Crystal; System; Method; Ru-C distance in the transition state (breaking bond) [Å]; Magnitude of the transition state's imaginary frequency (rigid slab) [cm-1]; Net Bader charge on the adsorbate in the transition state [e]; Zero-point correction to the forward barrier [eV]
reaction RuO(tmm)* → RuO* + tmm* on Ru(10-15); tmm: trimethylenemethane; rev-vdW-DF2; 3.16; 119; -1.03; -0.04